crystal, symmetry, method, result, observed
MgGeO2, C2/c, r2SCAN+U, density 4.11 g/cm³, -
cubic perovskite CsPbF3, -, r2SCAN+rVV10, density 5.96 g/cm³; energy above competing phases 22 meV/atom; cohesive energy 4.03 eV/atom, density = 6 g/cm³